DFT results

Task: estimate the r2SCAN+rVV10 result for monolayer GeSe on Al(111).
Answer: unrelaxed work of adhesion 0.641 J/m^2, monolayer–substrate separation 2.93 Å, contact work function 4.11 eV and sheet-induced vacuum level shift 0.177 eV